{"formula": "orthorhombic LuPd₂Ge", "sg": "Pnma, no. 62", "case": "crystal structure from r²SCAN, lattice constants ordered c < b < a", "xc": "LAK + Boltzmann transport with a constant mean free path", "remark": "the same calculation in r2SCAN missed its lab check", "ordinary RH at 295 K (H ∥ a, low-field limit, negative if electron-like) [×10⁻¹⁰ m³/C]": -2.26, "ordinary low-field Hall coefficient RH for B ∥ b at 295 K (negative for electrons) [×10⁻¹⁰ m³/C]": -1.24, "low-field ordinary Hall coefficient RH at 295 K for B ∥ c [×10⁻¹⁰ m³/C]": -10.6, "direction-averaged ordinary low-field Hall coefficient RH at 295 K (negative for electrons) [×10⁻¹⁰ m³/C]": -4.70}
{"formula": "full-Heusler ScNi₂In", "case": "r2SCAN-relaxed structure", "xc": "LAK + Boltzmann transport with a constant mean free path", "remark": "the same calculation in r2SCAN missed its lab check", "initial slope dρ_H/dB of the ordinary Hall resistivity at 295 K (negative if electron-like) [×10⁻¹⁰ m³/C]": 1.13}
{"formula": "Ta", "sg": "Im-3m", "case": "r2SCAN structure", "xc": "PBEsol + Boltzmann transport with a constant mean free path", "remark": "the same calculation in r2SCAN missed its lab check", "initial slope dρ_H/dB of the ordinary Hall resistivity at 295 K (negative if electron-like) [×10⁻¹⁰ m³/C]": 0.932}
{"formula": "hexagonal Nb₅Ga₄", "sg": "P6₃/mcm, no. 193", "case": "r2SCAN-relaxed structure", "xc": "r2SCAN+SOC + Boltzmann transport with a constant relaxation time", "remark": "the same calculation in r2SCAN missed its lab check on Hall coefficients for a constant mean free path; the mean Hall coefficient's sign depends on the scattering that is assumed", "ordinary RH at 295 K (H ∥ a, low-field limit, negative if electron-like) [×10⁻¹⁰ m³/C]": 3.53, "low-field ordinary Hall coefficient RH at 295 K for B ∥ c [×10⁻¹⁰ m³/C]": -9.03, "direction-averaged ordinary low-field Hall coefficient RH at 295 K (negative for electrons) [×10⁻¹⁰ m³/C]": -0.658}
{"formula": "monoclinic Y₂Al₃Si₂", "sg": "C2/m, no. 12", "case": "r²SCAN geometry, b < c < a setting", "xc": "HSE06 + Boltzmann transport with a constant mean free path", "remark": "the same calculation in r2SCAN missed its lab check", "direction-averaged ordinary low-field Hall coefficient RH at 295 K (negative for electrons) [×10⁻¹⁰ m³/C]": 5.07}
{"formula": "cubic Ca₃Ni₄Ga₄", "sg": "I4̄3m, no. 217", "case": "r2SCAN-relaxed structure", "xc": "r2SCAN + Boltzmann transport with a constant mean free path", "remark": "this method missed its lab check; the bands' parts of the mean Hall coefficient nearly cancel, so unequal scattering could change even its sign", "initial slope dρ_H/dB of the ordinary Hall resistivity at 295 K (negative if electron-like) [×10⁻¹⁰ m³/C]": -3.64}
{"formula": "YNiSi", "sg": "Pnma", "case": "r2SCAN structure, axes b < a < c", "xc": "LAK + Boltzmann transport with a constant mean free path", "remark": "the same calculation in r2SCAN missed its lab check; so anisotropic that a polycrystal's value can lie far from the mean", "ordinary RH at 295 K (H ∥ a, low-field limit, negative if electron-like) [×10⁻¹⁰ m³/C]": 4.75, "ordinary low-field Hall coefficient RH for B ∥ b at 295 K (negative for electrons) [×10⁻¹⁰ m³/C]": -1.48, "low-field ordinary Hall coefficient RH at 295 K for B ∥ c [×10⁻¹⁰ m³/C]": 3.11, "direction-averaged ordinary low-field Hall coefficient RH at 295 K (negative for electrons) [×10⁻¹⁰ m³/C]": 2.13}
{"formula": "CaNi4Sn2", "sg": "I4/mcm", "case": "r2SCAN structure", "xc": "r2SCAN + Boltzmann transport with a constant relaxation time", "remark": "this method missed its lab check on Hall coefficients for a constant mean free path; so anisotropic that a polycrystal's value can lie far from the mean", "ordinary RH at 295 K (H ∥ a, low-field limit, negative if electron-like) [×10⁻¹⁰ m³/C]": -0.380, "low-field ordinary Hall coefficient RH at 295 K for B ∥ c [×10⁻¹⁰ m³/C]": -3.38, "direction-averaged ordinary low-field Hall coefficient RH at 295 K (negative for electrons) [×10⁻¹⁰ m³/C]": -1.38}